{"formula": "TaB₂", "sg": "P6/mmm", "case": "gallium diffusing by the vacancy mechanism, on Ta's site, paired with a vacancy of Ta", "xc": "r2SCAN meta-GGA", "Bader charge of Ga (at the transition state) [e]": 0.66, "magnetic moment of Ga (at the transition state) [μB]": 0, "relaxation volume (at the transition state) [Å³]": 4.2, "shortest Ga-B distance (at the transition state) [Å]": 2.19, "shortest Ga-Ta distance (at the transition state) [Å]": 2.45}